Computed values

According to DD-PBE0 on HSE06 geometries, Y replacing Zr adjacent to F replacing O in monoclinic ZrO2 (charge -1, spin 1/2, on the O site with 3 Zr at a mean 2.09 Å, about C1 symmetry, nucleus: Zr with 7 O at 2.08 to 2.26 Å, 3.24 Å from the atom with the most spin) (remark: not checked against measurements) has a CQ(⁹¹Zr) of -15.2 MHz.

According to DD-PBE0 on HSE06 geometries, Rh replacing Hf in HfZrO4 (space group No. 7) (polar orthorhombic phase, Hf and Zr in alternate (001) planes, charge 0, spin 1/2, about C1 symmetry, nucleus: Zr with 7 O at 2.06 to 2.29 Å, 3.62 Å from the atom with the most spin) (remark: not checked against measurements) has a CQ(⁹¹Zr) of 16.3 MHz.